ωB97M-V/SMD//B3LYP-D4 with no outer waters run on monocation [Ce(SO4)(OH)(H2O)7]⁺ in water solution, tricapped trigonal prismatic, singlet, ligand bound by 1 sulfuryl O; ligand, in any protonation state: sulfate finished: IAO-derived charge on the cerium atom = 1.37 e, Σq_IAO over the SO4 ligand = -1.37 e, average H2O ligand charge (IAO) = 0.17 e, IAO partial charge of the OH ligand = -0.21 e, maximum hydrogen IAO charge = 0.434 e